DFT results

- orthorhombic thallium fluoride [Pbcm]: r2SCAN meta-GGA E_form -1.89 eV atom⁻¹ [expt.: formation enthalpy = -324.7 kJ/mol, or -1.683 eV/atom (298 K)]
- MgCu₄In [F4̄3m]: r2SCAN meta-GGA E_form -0.12 eV atom⁻¹
- NaPb₃ [Pm3̄m]: r2SCAN meta-GGA E_form -0.16 eV atom⁻¹
- potassium selenocyanate (KSeCN) [R3m]: r2SCAN+rVV10 E_form -0.32 eV atom⁻¹
- NaGeTaS₅ [P1̄]: r2SCAN+rVV10 E_form -0.90 eV atom⁻¹
- NbNiB [Cmcm]: r2SCAN meta-GGA E_form -0.59 eV atom⁻¹
- Li₂TiP₂ [P3̄m1]: r2SCAN meta-GGA E_form -0.90 eV atom⁻¹
- K₃Ni₂P₂ [C2/m]: GGA-PBEsol E_form -0.38 eV atom⁻¹
- ScBe [Cmcm]: r2SCAN meta-GGA E_form -0.01 eV atom⁻¹
- SrGeSeS [P2₁]: r2SCAN+rVV10 E_form -1.38 eV atom⁻¹
- strontium metaborate (SrB₂O₄) [R3̄]: r2SCAN+rVV10 E_form -2.90 eV atom⁻¹
- K₂Th₂P₃F [P6̄m2]: r2SCAN meta-GGA E_form -1.67 eV atom⁻¹